First-principles data

compound	symmetry	case	method	result
MoPd₄	I4/m, no. 87	-	DFT (LDA)	N(E) within ~0.2 eV of EF 0.834 states/eV per atom
K2Sb2SSe3	P1	at 2 GPa	DFT-HSE06	maximum first-shell Sb–neighbour separation r_max 2.866 Å; volume change -10.69 %
ordered In₀.₇₅Al₀.₂₅P₀.₇₅As₀.₂₅	Cm, no. 8	-1.2% equibiaxial strain in (010)	r2SCAN+D3(BJ)	computed direct gap Eg,dir 1.441 eV
ordered ScPSe₁.₅Te₁.₅	Pm, no. 6	under 4 GPa pressure	HSEsol	computed band gap Eg 0.40 eV